First-principles data

AlGa2SbSe3 [#8] by r2SCAN+rVV10 => magnetization M 0.00 Bohr magnetons per atom
Co2SrGeO6 [#167] by r2SCAN+U => magnetization M 0.00 Bohr magnetons per atom
TiSr2SiO6 [#19] by r2SCAN+rVV10 => magnetization M 0.00 Bohr magnetons per atom
Nb3Ti2Te4 [#12] by r2SCAN => magnetization M 0.00 Bohr magnetons per atom